Simulation summary

| Compound | Case | Theory | Remark | Shortest Ni-Ni distance in the cluster [Å] | Nearest-neighbour distance to surface O [Å] | Q$_{Bader}$ of the cluster [e] | net spin magnetization of the cluster by Hirshfeld partitioning [μB] | Adhesion energy from a single-point free-cluster reference at the supported geometry (positive if bound) [eV] |
|---|---|---|---|---|---|---|---|---|
| nickel cluster (n = 5) on a bare RuO$_{2}$(110) substrate | minimum-energy surface-parallel geometry | PBEsol | the slab's magnetism may be an artefact | 2.25 | 1.83 | 1.93 | 3.8 | 10.03 |